First-principles data

formula	symmetry	case	functional	remark	change in unrelaxed cleavage energy per Sc atom with respect to the pristine crystal [eV]	rigid-block cohesive strength estimated at the separation of maximum traction in r2SCAN [GPa]	peak traction change Δσ_max/σ_max,0 relative to the pure crystal (estimated at the r²SCAN peak opening) [%]
TiN	Fm-3m	cleavage through a sheet of Sc on Ti sites in the (100) plane, 2.79 Sc/nm² (1 per 4 in-plane primitive cells), charge-neutral cell, cleaved between planes 2.12 Å apart, Ti and N in the outermost layer of both faces	r²SCAN+rVV10 on r²SCAN geometries	not checked against measurements	-0.43	32.0	-5.7